Simulation summary

## Ti2NbCo9 (Cmmm)
PBEsol results
average DOS within approximately ±0.4 eV of the Fermi level: 1.316 states/eV per atom

## ScInAlN3 (Cm)
SCAN results
electron band mass: 0.32 m₀

## monoclinic Cr₃Te₄, alternating spin-up and spin-down (010) planes
optB88-vdW results
remark: doubtful: it includes the strain energy of another functional's geometry
total energy with respect to the ferromagnetically initialized calculation: 76.77 meV per Cr atom

## In3GaTe4 (P3m1)
MACE-MPA-0+D3(BJ) (machine-learned potential) results
bulk modulus: 23 GPa

## GeSi5N8 (Pm), -0.8% biaxial strain in the (001) plane
PBE results
lattice parameter a: 7.660 angstrom
unit-cell parameter b: 2.932 angstrom
c lattice constant: 7.759 angstrom
volumetric mass density: 3.558 g/cm³
nearest-neighbor distance averaged over all atoms: 1.745 angstrom
shortest N nearest-neighbour distance: 1.724 angstrom

## GeO₂SiSr₆ (Imm2)
PBE results
lattice parameter a: 7.160 angstrom
unit-cell parameter b: 10.17 angstrom
c lattice constant: 7.200 angstrom
volumetric mass density: 4.170 g/cm³
nearest-neighbor distance averaged over all atoms: 2.687 angstrom

## TaNb5 (P2/m)
PET-MAD-S 1.6 (machine-learned potential) results
polycrystalline shear modulus in the Voigt-Reuss-Hill approximation: 14.83 GPa
VRH-averaged elastic modulus E: 42.59 GPa

## HfPbGe2 (P-4m2)
PET-OMAD-S (machine-learned potential) results
remark: without LO-TO splitting
highest Γ-point phonon frequency: 226 cm⁻¹

## Co₂NiSi₆ (I4/mmm), under biaxial strain of +1% in the (001) plane
PBEsol results
lattice parameter a: 3.803 angstrom
c lattice constant: 15.80 angstrom
volumetric mass density: 5.014 g/cm³
nearest-neighbor distance averaged over all atoms: 2.300 angstrom
shortest Ni nearest-neighbour distance: 2.330 angstrom
longest Ni bond length in the first coordination shell: 2.330 angstrom

## zinc blende gallium(III) phosphide
PBE results
volumetric mass density: 4.017 g/cm³
nearest-neighbor distance averaged over all atoms: 2.382 angstrom
lattice parameter a: 5.501 angstrom
mean bond length between the Ga site and its 4 nearest neighbours: 2.382 angstrom
measured: density = 4130 kg/m³ (cubic -43m), a = 5.45 Å (300 K)

## HfN₂Zr (P4/mmm)
r2SCAN results
average DOS within approximately ±0.2 eV of the Fermi level: 0.297 states/eV per atom

## L12 Co₃Ti (Pm3̄m)
PBEsol results
volumetric mass density: 8.381 g/cm³
nearest-neighbor distance averaged over all atoms: 2.506 angstrom
lattice parameter a: 3.544 angstrom
mean bond length between the Ti site and its 12 nearest neighbours: 2.506 angstrom
measured: a = 3.614 Å (cubic)

## O₉Pb₃SnTi₂ (P4/mmm)
PBE results
calculated minimum direct band gap: 1.753 eV

## AlAs₂Ga₂Sb (P3m1)
r2SCAN results
remark: without LO-TO splitting
highest Γ-point phonon frequency: 335 cm⁻¹

## KAuO₂ (potassium aurate) (Cmcm)
PBEsol results
εs: 6.3

## hexagonal close-packed palladium
PBEsol results
average DOS within approximately ±0.2 eV of the Fermi level: 2.314 states/eV per atom
Fermi velocity averaged over the Fermi surface: 2.323 10⁵ m/s

## MgCdZn2O4 (Amm2)
PBE results
isotropic aggregate VS: 2.438 km s⁻¹
θD from elastic constants: 339.5 K

## InGaAsSb (P3m1), +1.5% shear strain between [0001] and [1-100]
PBEsol results
remark: without LO-TO splitting
highest Γ-point phonon frequency: 238 cm⁻¹

## Cd₇SSe₂Te₄ (Cm), under biaxial strain of -0.8% in the (001) plane
Stillinger-Weber (force field) results
atomic volume: 30.4 Å³ per atom

## GeHf₂O₈Si (I4̄), under biaxial strain of -3% in the (110) plane
PBE results
c lattice constant: 10.24 angstrom
volumetric mass density: 8.211 g/cm³
nearest-neighbor distance averaged over all atoms: 1.785 angstrom
shortest Ge nearest-neighbour distance: 1.775 angstrom
longest Ge bond length in the first coordination shell: 1.785 angstrom
strain component in the direction normal to (110): 2.674 %

## SnMoCl4 (P2/m)
WC results
net magnetization: 0.37 μ_B/atom

## MoSSe (P6₃mc)
PBEsol results
remark: doubtful: it includes the strain energy of another functional's geometry
formation energy: -0.87 eV/atom

## CaGe₂Ni₂ (I4/mmm)
MACE-MPA-0 (machine-learned potential) results
atomic volume: 16.7 Å³ per atom

## B₂Ni₁₃Y₃ (P6/mmm), (0001) in-plane biaxial strain of +1.5%, no out-of-plane cell relaxation
PBEsol results
nearest-neighbor distance averaged over all atoms: 2.317 angstrom
shortest B nearest-neighbour distance: 2.027 angstrom
longest B bond length in the first coordination shell: 2.027 angstrom

## O₄TiW (Cmmm), uniaxial strain ε = +2% along [010]
PBEsol results
calculated bandgap: 0.00 eV

## skutterudite iron triantimonide, +1.5% shear deformation between [110] and [001]
PBEsol results
average DOS within approximately ±0.4 eV of the Fermi level: 0.744 states/eV per atom
spin polarization P close to the Fermi level: -59.49 %
max. atomic spin moment ms: 0.911 μB
strain energy: 0.593 meV/atom
shearing stress: 0.537 GPa

## Ni₂Si₃TaTi₂ (Pm)
vdW-DF results
atomic volume: 14.8 Å³ per atom

## Cd3ZnS4 (P-43m), on the lattice of Cd3ZnSe4
TASK results
calculated minimum direct band gap: 2.466 eV

## alpha-PbF2 (Pnma)
PBEsol results
longest F bond length in the first coordination shell: 2.606 angstrom

## CaF₂ (calcium fluoride) (Fm3̄m)
GW (G₀W₀@PBE) results
calculated bandgap: 10.62 eV
measured: band gap = 12.2 eV (fluorite, low temperature)

## Cs2ClBr (Fm-3m)
HSE06@PBE results
calculated bandgap: 6.20 eV

## fcc titanium
PBE+rVV10L results
average DOS within approximately ±0.2 eV of the Fermi level: 1.702 states/eV per atom
E − E_bcc: -50.21 meV/atom